Calculated properties

Compound; Space group; Case; Theory; Remark; Result
C3Nb2Zr; Immm; -; DFT-PBEsol; -; magnetization M 0.00 μ_B/atom
zircon-type CrO4Tm; -; -; hybrid DFT (HSE06); 4f moments left out; "maximum magnetic moment on an individual atom 0.77 μB; magnetic polarization J 0.15 T; energy of the lowest non-ferromagnetic order relative to the ferromagnetic state 1 meV per magnetic atom"
Cd3Cl3P (0001); P-3m1; -; r2SCAN+rVV10; -; "E_vac − E_CBM (semilocal DFT) 4.59 eV; ionisation potential from a semi-local functional 6.95 eV"
Ba8Nb7NiO28; Cm; -; HSEsol; -; calculated band gap Eg 2.34 eV
As2CsNi2; C2/m; -; r2SCAN+rVV10; -; formation energy per atom -0.48 eV per atom
CrCu7O28Sr16; P1; -; r2SCAN+U; -; "G-modulus 57 GPa; modulus of elasticity 144 GPa"
P4Sr3 (100); Fdd2; -; DFT (r2SCAN); -; surface energy per unit area 0.64 J m-2
B16CdNb15; Cmm2; -; DFT (r2SCAN); -; "theoretical density 7.58 g cm⁻³; energy relative to competing phases 105 meV per atom; E_coh per atom 6.86 eV per atom; density of states at the Fermi level 0.27 per eV per atom"
CaMg24Zn7Te32; P-43m; -; HSEsol; -; calculated band gap Eg 2.71 eV
B6CdO18SnSr6; R-3; -; hybrid DFT (HSE06); -; calculated band gap Eg 5.58 eV
AgAsS; Pnma; -; QSGW; -; QSGW direct band gap 1.08 eV
Li2PdSn; F-43m; -; r2SCAN+rVV10; -; formation energy per atom -0.58 eV per atom
Ga2GeN4Zn; I-42m; neutral V_N, N-rich; DFT (r2SCAN); -; defect formation enthalpy ΔHf 3.67 eV
AgDyO2; R-3m; -; DFT (r2SCAN); -; formation energy per atom -2.50 eV per atom
Mn2NdO7Sr2; I4/mmm; -; DFT (r2SCAN); "4f moments left out; the magnetic order is undecided"; magnetization M 0.58 μ_B/atom
Bi2O4Sr; C2/m; -; r2SCAN+rVV10; -; "G-modulus 21 GPa; modulus of elasticity 51 GPa"